ZrNF in R3̄m by rev-vdW-DF2 → E_exfol 13.3 meV/Å^2
CsAuI2Cl in I4/mmm by DD-r2SCANH with spin-orbit coupling → difference between the lowest direct and fundamental band gaps (E_dir − Eg) in DD-r2SCANH 0.00 eV
Sr₂(BN₂)(N₃) in R3̄m by HSE06 → computed direct band gap 3.67 eV
SrGaO(BO₃) in R3 by HSE06 → computed direct band gap 5.35 eV, density 4.65 g/cm³, energy relative to competing phases 61 meV per atom